We ran rSCAN on NaFeP [P4/nmm] (at 3 GPa) and found that its near-Fermi-level density of states (DOS, window half-width ≈ 0.2 eV) is 0.376 states/eV per atom.

We ran OFR2 on rutile VO2 (-1.2% uniaxial strain parallel to [110]) and found that its near-Fermi-level density of states (DOS, window half-width ≈ 0.2 eV) is 0.476 states/eV per atom, its spin polarisation near the Fermi level is 99.94 % and its largest on-site spin moment is 1.082 μ_B.

We ran PBEsol on Sr6IrO (strontium iridium oxide) [P-31m] (+0.8% uniaxial strain parallel to [0001]) and found that its near-Fermi-level density of states (DOS, window half-width ≈ 0.2 eV) is 0.660 states/eV per atom, its strain energy per atom is 0.455 meV per atom and its uniaxial normal stress (compression negative) is 0.460 GPa.

We ran r2SCAN on SrSc2FeO6 (strontium scandium iron oxide) [R-3] and found that its a-axis length is 5.640 Å, its unit cell dimension c is 13.64 Å, its volumetric mass density is 4.367 g cm⁻³ and its mean nearest-neighbor separation is 1.996 Å.

We ran EAM (force field) on intermetallic TaWCo9Cu [R3m] and found that its compression modulus is 186 GPa.

When C6N6O3 [P21/c] (at p = 4 GPa) is calculated with HSEsol, the computed energy band gap is 4.75 eV.

When Ti2Sn3S4Se6 [P3m1] is calculated with SG4, the computed energy band gap is 0.00 eV.

When intermetallic Ta7V [Pmmm] is calculated with MACE-MPA-0 (machine-learned potential), the formation enthalpy is 0.02 eV/atom.